Simulation summary

Q: What does optB88-vdW//r²SCAN+rVV10 give for the reaction C5H9O2* + H2 → tBuCOOH + H* at a full inhibitor layer of pivalic acid (bound by tBuCOOH → C5H9O2* + ½ H2; 3.9 per nm²) on bare (100) face of TiN (1.78 nm² supercell) (remark: r2SCAN+rVV10 missed its lab check on layers' densities and losses; a higher saddle may lie on the way; the reference surface relaxed to a lower form)?
A: The activation barrier (from the adsorbed state) is 1.94 eV and the transition-state energy (relative to the separated reactants) is 1.74 eV.

Task: estimate the optB88-vdW//r²SCAN+rVV10 result for the reaction Mo(PhEt)2 → Mo(PhEt)* + PhEt (Mo(PhEt)2 = bis(ethylbenzene)molybdenum) on α-cristobalite SiO2(101) with 4.9 Cl per nm² (1.63 nm² cell) (remark: r2SCAN+rVV10 missed its lab check on barriers; a higher saddle may lie on the way; a lower path may exist).
Answer: activation barrier (from the adsorbed state) 2.42 eV and transition-state energy (relative to the separated reactants) 1.54 eV

Q: What does rev-vdW-DF2//r²SCAN+rVV10 give for the reaction Mo(cht)(CO)3 → Mo(cht)(CO)2* + CO (Mo(cht)(CO)3 = tricarbonyl(cycloheptatriene)molybdenum) on amorphous WO3 with 4.1 OH/nm² (model of the native oxide on W) (1.46 nm² supercell) (remark: r2SCAN+rVV10 missed its lab check on barriers; a structure isn't fully relaxed; one patch of a glass that a learned potential made; the path was followed in a higher electronic state)?
A: The activation barrier (from the adsorbed state) is 1.75 eV and the transition-state energy (relative to the separated reactants) is 0.95 eV.

Q: What does optB88-vdW//r²SCAN+rVV10 give for the reaction CH3S* + H2O → MeSH + OH* at a full inhibitor layer of methanethiol (bound by MeSH → CH3S* + ½ H2; 6.3 per nm²) on clean (0001) facet of Ru (1.57 nm² supercell) (remark: r2SCAN+rVV10 missed its lab check on layers' densities and losses; a higher saddle may lie on the way)?
A: The activation barrier (from the adsorbed state) is 1.07 eV and the transition-state energy (relative to the separated reactants) is 0.61 eV.

Q: What does RPBE//r²SCAN+rVV10 give for the reaction Hf(MeCp)2Me(OMe) → C14H19HfO* + H* (by C-H scission; Hf(MeCp)2Me(OMe) = methoxo(methyl)bis(methylcyclopentadienyl)hafnium) on clean (111) facet of Pt (1.07 nm² supercell) (remark: r2SCAN+rVV10 missed its lab check on barriers; its electronic state is in doubt)?
A: The activation barrier (from the adsorbed state) is 1.52 eV and the transition-state energy (relative to the separated reactants) is 1.51 eV.

Task: estimate the optB88-vdW//r²SCAN+rVV10 result for the reaction MoO2Br2 → MoOBr2* + O* on distorted bare cubic TaN(100) surface (1.54 nm² supercell) (remark: r2SCAN+rVV10 missed its lab check on barriers; a higher saddle may lie on the way; its electronic state is in doubt; other bonds change too; the ideal slab's distortion is peculiar to this cell; the saddle may be that of another motion).
Answer: activation barrier (from the adsorbed state) 1.08 eV and transition-state energy (relative to the separated reactants) -4.89 eV

Q: What does r²SCAN+rVV10 give for the reaction HfCl4 → HfCl3* + Cl* on aminated monoclinic HfO2(001), with 3.8 bridging NH2 and 3.8 bridging OH per nm² (1.06 nm² cell) (remark: this method missed its lab check on barriers; a lower path may exist; the slab has a lower form)?
A: The activation barrier (from the adsorbed state) is 1.74 eV and the transition-state energy (relative to the separated reactants) is -0.65 eV.

Task: estimate the r²SCAN+rVV10 result for the reaction Mo(PhEt)2 → Mo(PhEt)* + PhEt* (Mo(PhEt)2 = bis(ethylbenzene)molybdenum) on clean (0001) facet of Co (1.47 nm² supercell) (remark: this method missed its lab check on barriers; from a constrained structure, not a true saddle; the adsorbed molecule has a nearly broken bond).
Answer: activation barrier (from the adsorbed state) 0.18 eV

Q: What does ωB97M-V//r²SCAN+rVV10 give for the reaction MoOF3* + H2 → MoHF3(OH)* on N-MoOF3* on AlN(0001) (surface Al terminated by 75% NH2 and 25% NH3), formed by reaction of MoOF4 with N-H* and elimination of HF (1.00 nm² supercell) (remark: not checked against measurements; the adsorbed and transition states count from slightly different forms of the surface; the polar slab has an unscreened field; the precursor's own reaction is doubtful; the reference surface relaxed to a lower form)?
A: The activation barrier (from the adsorbed state) is 1.96 eV.

Task: estimate the rev-vdW-DF2//r²SCAN+rVV10 result for the reaction Cl* + Si3H8 → SiH3* + SiH2(SiH3)Cl on Cl/Si(100)-(2×1) at one Cl per dimer atom (1.18 nm² supercell) (remark: r2SCAN+rVV10 missed its lab check on barriers; a higher saddle may lie on the way; a lower path may exist; other bonds change too; the saddle covers only part of the step).
Answer: activation barrier (from the adsorbed state) 1.56 eV and transition-state energy (relative to the separated reactants) 1.25 eV

Task: estimate the HSE06-D3(BJ)//r²SCAN+rVV10 result for the reaction N-H* + Ru(EtCp)2 → N-Ru(EtCp)* + EtCpH (Ru(EtCp)2 = bis(ethylcyclopentadienyl)ruthenium) on (0001) face of beta-Si3N4 carrying 6.0 silicon-hydrogen bonds and 6.0 NH groups per square nanometre (1.50 nm² supercell) (remark: r2SCAN+rVV10 missed its lab check on barriers).
Answer: activation barrier (from the adsorbed state) 3.26 eV and transition-state energy (relative to the separated reactants) 2.33 eV

Task: estimate the HSE06-D3(BJ)//r²SCAN+rVV10 result for the reaction Ru(dmbd)(CO)3 → Ru(dmbd)(CO)2* + CO (Ru(dmbd)(CO)3 = tricarbonyl(2,3-dimethylbutadiene)ruthenium) on a-Si2N2O (NH2: 1.7 nm⁻², OH: 3.4 nm⁻², NH: 3.4 nm⁻²) (1.18 nm² supercell) (remark: r2SCAN+rVV10 missed its lab check on barriers; its edge-sharing tetrahedra may be unusually reactive; one patch of a glass that a learned potential made; the slab has a lower form).
Answer: activation barrier (from the adsorbed state) 1.81 eV and transition-state energy (relative to the separated reactants) 0.93 eV

Task: estimate the r²SCAN+rVV10 result for the reaction Hf(MeCp)2Me2 → HfC13H17* + CH3* (Hf(MeCp)2Me2 = dimethylbis(methylcyclopentadienyl)hafnium) on amorphous MoO3 with an OH density of 4.1 nm⁻², as a model of native Mo oxide (1.46 nm² supercell) (remark: this method missed its lab check on barriers; a higher saddle may lie on the way; a spin crossing wasn't calculated; its electronic state is in doubt; one patch of a glass that a learned potential made; the path was followed in a higher electronic state).
Answer: activation barrier (from the adsorbed state) 0.72 eV and transition-state energy (relative to the separated reactants) -0.27 eV

Q: What does rev-vdW-DF2//r²SCAN+rVV10 give for the reaction MoOF3* + H2 → MoHF3(OH)* on disordered RuO2 layer on Ru(0001), with 3.8 OH per nm² (a model of ruthenium's native oxide), carrying the product of O-H* + MoOF4 → O-MoOF3* + HF (1.57 nm² supercell) (remark: not checked against measurements; its electronic state is in doubt; one patch of a glass that a learned potential made)?
A: The activation barrier (from the adsorbed state) is 1.91 eV, the transition-state energy (relative to the separated reactants) is 1.82 eV and the reaction energy (from the separated reactants to the adsorbed products) is 1.01 eV.

Q: What does rev-vdW-DF2//r²SCAN+rVV10 give for the reaction C3H7O* → C3H6 + OH* at a full inhibitor layer of isopropanol (bound by iPrOH → C3H7O* + ½ H2; 4.0 per nm²) on clean (110) facet of W (1.48 nm² supercell) (remark: r2SCAN+rVV10 missed its lab check on layers' densities and losses)?
A: The activation barrier is 0.95 eV, the largest barrier from a minimum on the path itself is 0.84 eV, the reaction energy (to the adsorbed products) is 0.38 eV, the reaction energy (to the separated products) is 0.79 eV and the desorption energy of the gaseous product is 0.41 eV.

Task: estimate the HSE06-D3(BJ)//r²SCAN+rVV10 result for the reaction MoH(C5H5)2* + H2 → MoH2(C5H5)2* + H* (with that H on an atom that held the fragment, and then MoC10H12 leaves to the gas) on a-Ta2O5/O-MoH(C5H5)2* with 4.7 OH nm⁻², formed via O-H* + MoCp2H2 → O-MoH(C5H5)2* + H2 (1.27 nm² supercell) (remark: not checked against measurements; a lower path may exist; one patch of a glass that a learned potential made; the precursor's own reaction is doubtful; the slab has a lower form).
Answer: activation barrier (from the adsorbed state) 1.09 eV and transition-state energy (relative to the separated reactants) 0.98 eV

Task: estimate the r²SCAN+rVV10 result for the reaction Si(OH)(OtBu)3 → Si(OtBu)3* + OH* (Si(OH)(OtBu)3 = tris(tert-butoxy)(hydroxy)silane) on clean (111) facet of Cu (1.48 nm² supercell) (remark: this method missed its lab check on barriers).
Answer: activation barrier (from the adsorbed state) 1.51 eV and transition-state energy (relative to the separated reactants) 0.21 eV

Task: estimate the r²SCAN+rVV10 result for the reaction O-H* + Ru(acac)2(CO)2 → O-Ru(acac)(CO)2* + Hacac (Ru(acac)2(CO)2 = bis(acetylacetonato)dicarbonylruthenium) on amorphous Al2O3 surface with an OH density of 7.2 nm⁻² (2.22 nm² supercell) (remark: this method missed its lab check on barriers; one patch of a glass that a learned potential made; the slab has a lower form).
Answer: activation barrier (from the adsorbed state) 1.73 eV and transition-state energy (relative to the separated reactants) 0.25 eV

Task: estimate the HSE06-D3(BJ)//r²SCAN+rVV10 result for the reaction Si-H* + MoF6 → Si-F* + MoHF5 on H-terminated Si0.5Ge0.5(100)-(2×1) (one H per dimer atom) (1.22 nm² supercell) (remark: r2SCAN+rVV10 missed its lab check on barriers; an electron probably moves on adsorption; its electronic state is in doubt; one random arrangement of the alloy; the path was followed in a higher electronic state).
Answer: activation barrier (from the adsorbed state) 0.89 eV

Q: What does rev-vdW-DF2//r²SCAN+rVV10 give for the reaction [C4H9S]* + Ta(NtBu)(NMe2)3 → NMe2* + [C4H9S]Ta(NtBu)(NMe2)2 (Ta(NtBu)(NMe2)3 = (tert-butylimido)tris(dimethylamido)tantalum) at a full inhibitor layer of butanethiol (bound by BuSH → C4H9S* + ½ H2; 5.9 per nm²), less one molecule per cell, on clean (110) facet of Mo (1.54 nm² supercell) (remark: not checked against measurements; a structure isn't fully relaxed; a surface atom is drawn up, over an unknown barrier; from a constrained structure, not a true saddle; its electronic state is in doubt)?
A: The activation barrier (from the adsorbed state) is 6.82 eV.

Task: estimate the optB88-vdW//r²SCAN+rVV10 result for the reaction O-H* + Ru(PhEt)(Et-chd) → O-Ru(PhEt)(Et-chd·H)* (Ru(PhEt)(Et-chd) = (1-ethyl-1,4-cyclohexadiene)(ethylbenzene)ruthenium) on 4H-SiC(0001) with each outermost Si atom capped by a single OH (0.98 nm² supercell) (remark: r2SCAN+rVV10 missed its lab check on barriers; a lower path may exist; crowded by its periodic images; on the hexagonally stacked one of this polytype's two terraces).
Answer: activation barrier (from the adsorbed state) 1.91 eV and transition-state energy (relative to the separated reactants) 0.76 eV

Q: What does rev-vdW-DF2//r²SCAN+rVV10 give for the reaction Mo(CO)2(NO)* + H2 → MoH(CO)2(NO)* + H* (with that H on an atom that held the fragment) on amorphous TiO2 with 4.1 OH per nm², carrying the product of O-H* + Mo(MeCp)(CO)2(NO) → O-Mo(CO)2(NO)* + MeCpH (1.46 nm² supercell) (remark: not checked against measurements; one patch of a glass that a learned potential made)?
A: The activation barrier (from the adsorbed state) is 0.97 eV, the transition-state energy (relative to the separated reactants) is 0.66 eV and the reaction energy (from the separated reactants to the adsorbed products) is -0.21 eV.